Computed values

compound, symmetry, functional, result
K2SrOsO6, I4/m, DFT (r2SCAN), n(K 3p) per atom summed over filled states 6.0; occupied K 3p band center relative to the valence band maximum -11.91 eV; n(Os 5d) per atom summed over filled states 4.6; occupied Os 5d band center relative to the valence band maximum -5.42 eV; n(O 2p) per atom summed over filled states 4.9; occupied O 2p band center relative to the valence band maximum -1.92 eV
rhombohedral K7BaY2B15O30, "R32, no. 155", DFT (r2SCAN), energy separation between the two highest valence bands 0.00 eV
tetragonal intermetallic TaNbRhAu, "P4mm, no. 99", DFT (r2SCAN), modulus of the niobium nuclear quadrupole coupling e²Qq/h 11.8 MHz; highest nuclear quadrupole resonance frequency of niobium 1.97 MHz; Rh-site V_zz -11.6 ×10²¹ V/m²; Rh quadrupolar asymmetry parameter η_Q 0.00
tetragonal intermetallic Hf2FeIn, "P4/mmm, no. 123", DFT (r2SCAN), abs(m_spin) on Hf (SOC) 0.25 Bohr magnetons; abs(m_spin) on Fe (SOC) 1.88 Bohr magnetons; total spin mag. moment incl. SO coupling 0.97 μB per formula unit
C10H8Cu3I3N2S, P-1, r2SCAN+rVV10, S-site V_zz 16.1 ×10²¹ V/m²; S quadrupolar asymmetry parameter η_Q 0.63; modulus of the sulfur nuclear quadrupole coupling e²Qq/h 27.0 MHz; highest nuclear quadrupole resonance frequency of sulfur 14.4 MHz
Pd5AgSi, P4/mmm, DFT (r2SCAN), NN Pd–Si separation 2.42 angstrom; NN Pd–Ag separation 2.79 angstrom
rhombohedral lanthanum ruthenium silicide La2Ru3Si, "R-3m, no. 166", DFT (r2SCAN), imaginary part of the interband dielectric function at 0.5 eV 80; imaginary part of the interband dielectric function at 0.75 eV 61; imaginary part of the interband dielectric function at 1 eV 47; imaginary part of the interband dielectric function at 1.25 eV 39; imaginary part of the interband dielectric function at 1.5 eV 39; imaginary part of the interband dielectric function at 2 eV 23
triclinic C13H22O4, "P-1, no. 2", r2SCAN+rVV10 shifted to the HSE06 gap, absorption threshold for vertical transitions at α = 1 μm⁻¹ 7.03 eV; calculated absorption onset relative to the band gap 0.18 eV; absorption threshold for vertical transitions at α = 10 μm⁻¹ 8.62 eV; direct absorption coefficient at 589 nm 0.00 per μm; photovoltaic efficiency limit of a 0.5 μm film from direct optical transitions 0.0 %